Computed values

When CHNH2* ⟶ CNH2* + H* at the Si-terminated (011) facet of IrSi (lattice constants b < a < c) is calculated with harmonic transition-state theory on r²SCAN+rVV10//rev-vdW-DF2 (remark: the same calculation in rev-vdW-DF2 missed its lab check on barriers), the decadic logarithm of the forward rate coefficient in s⁻¹ at 200 °C is 0.5, the decadic logarithm of the forward rate coefficient in s⁻¹ at 300 °C is 2.9, the decadic logarithm of the forward rate coefficient in s⁻¹ at 400 °C is 4.5 and the log10 of the backward rate constant in site⁻¹ s⁻¹ at 300 °C and unit coverages is 3.3.
When the reaction C2H2* → CHC* + H* on Rh(211) is calculated with harmonic transition-state theory on rev-vdW-DF2 (remark: this method missed its lab check on barriers), the decadic logarithm of the forward rate coefficient in s⁻¹ at 200 °C is 12.4, the decadic logarithm of the forward rate coefficient in s⁻¹ at 300 °C is 12.5, the decadic logarithm of the forward rate coefficient in s⁻¹ at 400 °C is 12.7, the log10 of the backward rate constant in site⁻¹ s⁻¹ at 300 °C and unit coverages is 7.5 and the log10 γ at 300 °C, γ = reaction probability per gas-surface collision is 0.0.